formula  space group  case  method  result
AuIrO2  P63/mmc  on the lattice of AuAlO2  HSE06  theoretical band gap 1.9 eV
ordered Ba0.25Ca0.75Se  P4/mmm  at a pressure of 2 GPa  r2SCAN+SOC  volume 28 Å³ per atom
YCuAl5  P4/mmm  -  PBEsol  lowest optical phonon at the zone centre (negative if imaginary) 138.7 cm⁻¹
ordered MgS0.2Se0.8  R3m  -  r2SCAN  energy of formation -1.5 eV per atom